First-principles data

| crystal | case | theory | cleavage energy [J m⁻²] |
|---|---|---|---|
| CdI2-type titanium(IV) telluride | atomically thin sheet, 2 layers | LDA | 0.34 |